First-principles data

Calculations on the niobium germanide NbGe in #198 with r2SCAN meta-GGA yield a DOS within ~0.2 eV of EF of 0.437 states/eV per atom.

With HISS+SOC, we obtain for the (010) surface plane of TaMo intermetallic in #12 (t_film = 9.0 Å) (remark: doubtful: it includes the strain energy of another functional's geometry) a surface energy per unit area of 3.19 J/m^2.

With PBEsol+D3(BJ), we obtain for Ga6P3AsSb2 in P3m1 a calculated HOMO-LUMO gap of 0.000 eV.

Calculations on the (010) surface plane of MgNi5 intermetallic in #65 (t_film = 10.7 Å) with WC yield a DOS within ~0.2 eV of EF of 1.394 states/eV per atom, a DOS spin polarization near EF of -72.33 % and a max. atomic spin moment ms of 0.591 Bohr magnetons.